r2SCAN predicts that the O vacancy diffusing along the (100) twin boundary of m-HfO2 (in the 0 charge state) (remark: this method missed its lab check; not relaxed in its magnetic state) has an E_seg relative to the same defect in bulk HfO2 (negative = bound) of 0.02 eV.